First-principles data

| Formula | Space group | Case | Theory | Result |
|---|---|---|---|---|
| C2 Si1 Ti1 | P3m1 | niobium-on-titanium substitution (site 2 of 3), on 1 of 12 sublattice sites | GGA-PBEsol | substitution energy 0.78 eV |
| Hf1 S8 Ti2 Zr1 | P3m1 | neutral titanium vacancy defect (site 2 of 2), pure-element reservoirs, 36-atom supercell | MACE-MPA-0+D3(BJ) (machine-learned potential) | formation enthalpy 5.23 eV |
| C1 Ge2 Si3 | I4̄m2 | (100) facet, 3.6 Å thick film | LDA | EA 4.29 eV |
| Mo3 S8 W1 | P6̄m2 | bromine-on-sulfur substitution (site 4 of 4), on 1 of 24 sublattice sites | rVV10 | substitution energy 1.77 eV |